Calculated properties

CdZnSe2 in R3m, rhombohedral, ε_biax = +2% in the (0001) plane by SevenNet-l3i5 (machine-learned potential) -> energy difference ΔE with respect to the unstrained lattice 5.528 meV atom⁻¹, half-trace of the in-plane stress tensor (compression negative) 1.636 GPa
dihafnium sulfide in P63/mmc, hexagonal, ε_biax = +1.2% in the (10-10) plane by HSE12s+SOC -> energy difference ΔE with respect to the unstrained lattice 5.109 meV atom⁻¹, half-trace of the in-plane stress tensor (compression negative) 3.437 GPa
BeS in P-3m1, -2% biaxial strain in the (0001) plane by r²SCAN+D3(BJ) -> energy difference ΔE with respect to the unstrained lattice 9.095 meV atom⁻¹, half-trace of the in-plane stress tensor (compression negative) -4.861 GPa
InAl4N5 in Imm2, -1% biaxial strain in the (001) plane by PET-MAD-S 1.6 (machine-learned potential) -> energy difference ΔE with respect to the unstrained lattice 1.968 meV atom⁻¹, half-trace of the in-plane stress tensor (compression negative) -2.799 GPa
VCoGe in P63/mmc, hexagonal, (0001)-plane biaxial strain: -2.4%, cell clamped out of plane by PET-OMAD-S (machine-learned potential) -> energy difference ΔE with respect to the unstrained lattice 24.54 meV atom⁻¹, half-trace of the in-plane stress tensor (compression negative) -14.35 GPa
Sn2S3Se in Ima2, orthorhombic, (001)-plane biaxial strain: -3%, cell clamped out of plane by DFT-LDA -> energy difference ΔE with respect to the unstrained lattice 15.30 meV atom⁻¹, half-trace of the in-plane stress tensor (compression negative) -3.785 GPa
δ-Al3Ni2, -3% axial strain along [11-20] at fixed cross-section by MACE-MPA-0 (machine-learned potential) -> energy difference ΔE with respect to the unstrained lattice 10.16 meV atom⁻¹, stress along the uniaxial loading direction (positive for tension) -7.996 GPa
Al4P2AsSb in Amm2, orthorhombic, ε_biax = +1.5% in the (001) plane by r2SCAN meta-GGA -> energy difference ΔE with respect to the unstrained lattice 3.764 meV atom⁻¹, half-trace of the in-plane stress tensor (compression negative) 1.714 GPa
NH4At in Imm2, +1% biaxial strain in the (001) plane by r2SCAN meta-GGA -> energy difference ΔE with respect to the unstrained lattice 0.203 meV atom⁻¹, half-trace of the in-plane stress tensor (compression negative) 0.183 GPa
InGaBP3 in P63mc, -3% biaxial strain in the (0001) plane by r²SCAN+rVV10 -> energy difference ΔE with respect to the unstrained lattice 21.23 meV atom⁻¹, half-trace of the in-plane stress tensor (compression negative) -6.295 GPa
2H-MoTe2 in P63/mmc, +2.4% shear strain between [11-20] and [0001] by vdW-DF-cx -> energy difference ΔE with respect to the unstrained lattice 1.055 meV atom⁻¹, σ_shear 0.579 GPa
Sc2InGaN4 in R3m, rhombohedral, ε_[0001] = +2.4%, uniaxial by r2SCAN meta-GGA -> energy difference ΔE with respect to the unstrained lattice 7.638 meV atom⁻¹, stress along the uniaxial loading direction (positive for tension) 9.352 GPa